Task: estimate the r2SCAN+U shifted to the HSE06 gap result for LiNiGeO4 in Imma.
Answer: n(0) 2.18, high-frequency relative permittivity 4.73, refractive index at a wavelength of 589 nm 2.47, zero-frequency electronic birefringence Δn(0) 0.198, Δn at 589 nm 0.122 and photon energy at which the direct absorption coefficient reaches 1 μm⁻¹ 2.43 eV

Task: estimate the r2SCAN meta-GGA result for the sodium cerium plutonium sulfide Na₃CePu₂S₆ in C2/m, #12.
Answer: magnetization 0.44 T

Task: estimate the r2SCAN meta-GGA result for Y2Ag3BiSe6 in C2/m.
Answer: electron DOS mass mde 1.0 mₑ, effective density of states for electrons at T = 300 K 2.6e+19 cm^-3, energy of the next conduction band above the lowest one 0.62 eV, mh 0.32 mₑ, mdh* 1.1 mₑ and effective density of states for holes at T = 300 K 3e+19 cm^-3

Q: What does r2SCAN+rVV10 give for the lead bismuth sulfide Pb₄Bi₂S₇ in R3̄m, #166?
A: The energy above the hull (EAH) is 18 meV per atom, the E_coh is 3.57 eV atom⁻¹, the mass density is 7.19 g/cm³ and the energy of formation including the spin-orbit interaction is -0.450 eV atom⁻¹.

Task: estimate the r2SCAN+rVV10 shifted to the HSE06 gap result for C5H10CuO6 in P21.
Answer: index of refraction along b at a wavelength of 589 nm 1.56, refractive index at 589 nm for light polarized at 20° to a 1.63 and n(589 nm) at 33° from c 1.65

Q: What does r2SCAN+rVV10 give for Ba2Ni in P63mc?
A: The optical reflectivity R at 450 nm is 50 %, the optical reflectivity R at 550 nm is 49 %, the optical reflectivity R at 633 nm is 48 % and the optical reflectivity R at 650 nm is 48 %.

Task: estimate the r2SCAN+U+rVV10 result for the rubidium yttrium vanadium bromide RbYVBr₆ in P3̄1c, #163.
Answer: mean combined spin moment of each V atom and the polarization it induces 3 μB

Task: estimate the r2SCAN+rVV10 result for C₃H₁₂F₃N in Pnma, #62.
Answer: H–F nearest-neighbor distance 0.99 angstrom, H–N nearest-neighbor distance 1.04 angstrom and C–H nearest-neighbor distance 1.09 angstrom

Q: What does r2SCAN meta-GGA give for intermetallic Cu₇Ag in Cmmm, #65?
A: The optical reflectivity R at 450 nm is 57 %, the optical reflectivity R at 550 nm is 66 %, the optical reflectivity R at 633 nm is 72 % and the optical reflectivity R at 650 nm is 74 %.

Task: estimate the r2SCAN meta-GGA result for Ge5Se4S in C2/m.
Answer: stiffness matrix element C11 112 GPa, stiffness matrix element C12 46.6 GPa, stiffness matrix element C13 29.5 GPa, stiffness matrix element C22 125 GPa, stiffness matrix element C23 16.9 GPa and stiffness matrix element C33 142 GPa

Q: What does r2SCAN meta-GGA give for Hf2Cr3Ir in P63/mmc?
A: The Cr NQCC (absolute value) is 4.67 MHz and the Cr NQR frequency ν_NQR (highest line) is 2.52 MHz.

Task: estimate the r2SCAN meta-GGA result for intermetallic Sc₂ZnGa₃ in Fmmm, #69.
Answer: λ at the reflectance dip 510 nm and reflectance at the local minimum of the reflection spectrum 49 %

Task: estimate the r2SCAN meta-GGA result for intermetallic TaNbVW in F4̄3m, #216.
Answer: Bader volume averaged over Ta sites 17.0 Å³, Bader volume averaged over Nb sites 15.5 Å³, Bader volume averaged over V sites 12.2 Å³ and Bader volume averaged over W sites 21.6 Å³

Task: estimate the r2SCAN+rVV10 shifted to the HSE06 gap result for the barium antimonide BaSb in P6̄2m, #189.
Answer: calculated excess of the optical onset over the energy gap 0.89 eV, photon energy at which the direct absorption coefficient reaches 10 μm⁻¹ 1.88 eV and photovoltaic efficiency limit of a 0.5 μm film from direct optical transitions 10.6 %

Q: What does r2SCAN meta-GGA give for CaNiIrP2 in I-4m2?
A: The Ca 3d partial density of states at the Fermi level per eV per Ca atom is 0.37, the Ni 3d partial density of states at the Fermi level per eV per Ni atom is 0.98, the Ir 5d partial density of states at the Fermi level per eV per Ir atom is 0.84 and the P 3p partial density of states at the Fermi level per eV per P atom is 0.32.

Q: What does r2SCAN+rVV10 give for C₁₈H₁₆ in C2/c, #15?
A: The calculated band gap is 2.34 eV.